We ran rev-vdW-DF2 on Ni(CO)* on Al/Ni-terminated NiAl(110) and found that its shortest bond from adsorbate Ni to surface Ni is 2.31 angstrom, its closest Ni(ads)–Al(surf) contact is 2.52 angstrom, its Ni–C bond distance in the adsorbate is 1.75 angstrom and its C–O bond distance in the adsorbate is 1.15 angstrom.